First-principles data

r²SCAN predicts that V4Ni2N (Fd-3m, No. 227) has a shear modulus of 124 GPa and a Young's modulus of 315 GPa. GGA-PBEsol gives Y2SbS (Pnma) a shear modulus of 45 GPa and a Young's modulus of 113 GPa.